Calculated properties

PtLa2 (I4/mcm); HSEsol; calculated band gap 0.00 eV
Ba2NI (R-3m); GLLB-SC; electron effective mass 0.55 electron masses
InSeI (C2/m); rVV10; calculated band gap 0.70 eV
ReSnS4 (R3m); HSE06+D3(BJ); density of states within about 0.2 eV of the Fermi level 0.250 states/eV per atom
IrCuAl2 (Cmme); r2SCAN meta-GGA (remark: doubtful); electron-phonon coupling constant λ 0.189; electrons' mean free path at 300 K 59.61 nm
InMgF6 (Fm-3m); r2SCAN+D3(BJ); calculated band gap 0.00 eV
ordered PbSnS1.5Se0.5 (R-3m), -4.5% strain along [0001], no Poisson relaxation; GGA-PBEsol; energy relative to the unstrained cell 13.90 meV/atom; uniaxial stress, positive in tension -3.964 GPa
MoIr2Cu (I4/mmm); GGA-PBEsol; phonon-limited resistivity at 300 K 13.2 μΩ cm